DFT results

PBEsol predicts that the (010) surface of LiCo2GaO4 (C2/m) (film thickness 5.7 Å) has an E_vac − E_F of 4.38 eV.